{"compound": "LaCoP", "space_group": "I4₁md, #109", "method": "r²SCAN", "field gradient Vzz (La) [×10²¹ V/m²]": 2.77, "field gradient's asymmetry (La)": 0.62, "quadrupole coupling size (La) [MHz]": 13.8, "highest NQR line (La) [MHz]": 2.83, "field gradient Vzz (Co) [×10²¹ V/m²]": 6.22, "field gradient's asymmetry (Co)": 0.65}